Simulation summary

Q: What does r2SCAN give for WIr2 [Cmcm]?
A: The rms electron velocity at the Fermi level is 4.44 10⁵ m/s, the ωp,a is 2.69 eV, the plasma frequency for light polarized along b is 3.59 eV and the c-axis plasma frequency is 6.09 eV.

Q: What does r2SCAN give for hexagonal K2Hf3Pd9P7 [P-6]?
A: The B0 is 125 GPa.

Q: What does r2SCAN+D4 give for rhombohedral Sc2ZrC2Bi2 [R-3m]?
A: The density ρ is 7.40 g/cm³, the energy relative to the most stable decomposition products is 73 meV per atom and the D(EF) is 0.22 per eV per atom.

Task: estimate the r2SCAN+rVV10 result for a (331)-oriented c-BP surface (remark: may be polar).
Answer: specific surface energy 2.64 J/m²

Task: estimate the G0W0 with the Bethe-Salpeter equation (from r2SCAN) result for monoclinic CsAlTe2 [C2/c] (remark: estimated for the indirect exciton, with the direct one at 3.17 eV).
Answer: theoretical G0W0+BSE optical gap 2.88 eV

Task: estimate the r2SCAN+rVV10 result for a (10-12)-oriented trigonal K2TeO3 surface [P-3].
Answer: specific surface energy 0.41 J/m²

Q: What does r2SCAN give for monoclinic RbTi5O8 [C2/m] (remark: the magnetic order is undecided)?
A: The net spin moment is 0.07 μB/atom.

Task: estimate the r2SCAN result for cubic NiRuSb6 [Pn-3].
Answer: shear modulus of elasticity 58 GPa and modulus of elasticity in tension 144 GPa

Task: estimate the PBEsol result for orthorhombic NaZr8In4Al2N4 [Pmm2].
Answer: ΔEf -0.95 eV/atom

Q: What does HSE06 give for Hf2ON2 [P1]?
A: The theoretical energy band gap is 3.07 eV.

Task: estimate the HSE06 result for β-Sr2SiO4.
Answer: ΔEf -3.12 eV/atom
Experimentally, Sr2SiO4 (P21/c) has a formation enthalpy of -2329 kJ/mol (monoclinic).

Q: What does r2SCAN give for orthorhombic CsGaTiO4 [Pna2_1]?
A: The density ρ is 3.97 g/cm³, the energy relative to the most stable decomposition products is -22 meV per atom and the atomization energy per atom is 5.43 eV/atom.

Q: What does r2SCAN+rVV10 give for a neutral Se vacancy defect in cubic Rb2HgSe [Fm-3m] (Se-rich growth conditions)?
A: The formation enthalpy is 3.82 eV.

Q: What does r2SCAN+rVV10 give for monoclinic Cu2SiTeSe2 [Cc]?
A: The shear modulus of elasticity is 31 GPa and the modulus of elasticity in tension is 81 GPa.

Q: What does r2SCAN give for cubic Sr53Sn27 [F-43m] (remark: the magnetic order is undecided)?
A: The net spin moment is 0.02 μB/atom.

Q: What does r2SCAN give for hexagonal Th5Si3 [P6_3/mcm]?
A: The theoretical energy band gap is 0.00 eV.